PBEsol+SOC run on CoPd₃ (space group Cmmm) finished: net magnetic moment = 0.75 μB per atom [measured: CoPd3 (phase not stated): saturation moment per atom 0.84 μB]
DFT-PBEsol run on FeGa₂Ta₂ (space group P4/mbm) finished: net magnetic moment = 0.27 μB per atom
TASK run on AlBMnO₆Sn (space group R3) finished: net magnetic moment = 0.50 μB per atom
DFT-PBEsol run on LiFeO2 (space group I41/amd), spins 90° spiral finished: net magnetic moment = 0.00 μB per atom
DFT-r2SCAN run on Co₃GeRuSi₃ (space group R3), -3% biaxial strain parallel to (0001), zero out-of-plane strain finished: net magnetic moment = 0.14 μB per atom
DFT-PBEsol run on PrRhSi (space group P4/nmm), at the lattice parameters of PrCoSi finished: net magnetic moment = 0.75 μB per atom
DFT-PBEsol run on Co₅MoNbW (space group Amm2) finished: net magnetic moment = 0.10 μB per atom
WC run on MnAu2Ag6 (space group P-1), +2% uniaxial strain along [100] finished: net magnetic moment = 0.47 μB per atom